(010)-oriented BiCuBaTe₃ surface (space group #11), 4.4 Å thick film; HLE16; electron affinity: 3.86 eV
MgAl2GeO6 (space group C2/c), (010) surface, 10.2 Å film; HSE; electron affinity: 3.24 eV
(112̄0)-oriented SnHgSe surface (space group #156), 10.3 Å thick film; TASK; electron affinity: 3.05 eV
(112̄0)-oriented Ge₅SSe₃Te surface (space group #160), 4.0 Å thick film; HISS; electron affinity: 3.81 eV
(010)-oriented SnPb₃SSe₃ surface (space group #8), 4.2 Å thick film; HSE12+SOC; electron affinity: 3.29 eV
Ga₂In₂Se₃Te (space group #6), sheet, 3 layers thick; r2SCAN+D3(BJ)-ATM (remark: doubtful); electron affinity: 4.81 eV
(112̄0)-oriented IrKS₂ surface (space group #164), 11.0 Å thick film; GGA-PBEsol; electron affinity: 3.00 eV
(100)-oriented V₂ZrCaO₈ surface (space group #119), 7.0 Å thick film; r²SCAN; electron affinity: 4.59 eV